Crystal  Space group  Case  Theory  Change in volume [%]
rhombohedral ZrS2 (zirconium disulfide)  R-3m  at 1 GPa  r2SCAN+D3(BJ)  -2.906
rhombohedral InAlO3  R3m  at 3 GPa  r2SCAN meta-GGA  -1.395
alpha-tungsten hexachloride  -  at 4 GPa  HSE06+D3  -22.11
trigonal Cd2OS  P3m1  at 0.5 GPa  r2SCAN meta-GGA  -0.642
hexagonal NbAu2  P6/mmm  at 4 GPa  r2SCAN meta-GGA  -1.917
trigonal Rb2LiIrI6  P-3m1  at 2 GPa  HSE06 hybrid DFT  -14.42
trigonal Te (tellurium)  P3_121  at 0.5 GPa  r2SCAN meta-GGA  -3.312
rhombohedral Al4BAs3Sb2  R3m  at 0.5 GPa  r2SCAN meta-GGA  -0.722
tetragonal B2PAs  P-4m2  at 16 GPa  r2SCAN meta-GGA  -8.348
rhombohedral WSSe  R3m  at 4 GPa  r2SCAN+D3(BJ)  -6.376
1T-NbTe2  P-3m1  at 0.5 GPa  r2SCAN+D3(BJ)  -1.461
tetragonal NdInOSe2  P4/nmm  at 4.5 GPa  DFT (PBEsol)  -6.345
tetragonal Al3PAs2  I-4m2  at 1 GPa  r2SCAN meta-GGA  -1.194
trigonal Ga6Se5S  P3m1  at 6 GPa  r2SCAN+D3(BJ)  -11.83
chalcopyrite silver aluminum telluride  -  at 4 GPa  r2SCAN meta-GGA  -6.849
CdHgS2  R3m  at 3 GPa  HSE06 hybrid DFT  -4.446
rhombohedral LiAgPb2I6  R3  at 2 GPa  r2SCAN meta-GGA  -7.647
AlBP2  P3m1  at 5 GPa  r2SCAN meta-GGA  -4.143
trigonal Ca2Au2PSb  P3m1  at 2 GPa  r2SCAN meta-GGA  -3.397
rhombohedral PtSe2 (platinum diselenide)  R-3m  at 2 GPa  r2SCAN+D3(BJ)  -4.538
AgCuGa2O4  P-6m2  at 3 GPa  HSE06 hybrid DFT  -1.823
RbZn2BO3Cl2  R32  at 6 GPa  r2SCAN meta-GGA  -17.92
trigonal B2NP  P3m1  at 4 GPa  HSE06 hybrid DFT  -1.655
SnGe3S2Se2  R3m  at 3 GPa  DFT (PBEsol)  -5.159
tetragonal B3N2P  I-4m2  at 20 GPa  r2SCAN meta-GGA  -6.238
rhombohedral Ga5P2As2Sb  R3m  at 3 GPa  r2SCAN meta-GGA  -3.751
tetragonal MgCu2GeTe4  I-42m  at 2 GPa  r2SCAN meta-GGA  -3.598
rhombohedral ordered Cs0.5K0.5Br  R-3m  at 2 GPa  HSE06 hybrid DFT  -11.40
InGa2P3  I-4m2  at 2 GPa  r2SCAN meta-GGA  -2.314
trigonal Ac2O3 (actinium oxide)  P-3m1  at 16 GPa  HSE06 hybrid DFT  -11.75
trigonal ScLaPt2Al2  P-3m1  at 8 GPa  r2SCAN meta-GGA  -6.891
tetragonal Mg2HgZn2Se5  I-4m2  at 0.5 GPa  r2SCAN meta-GGA  -0.874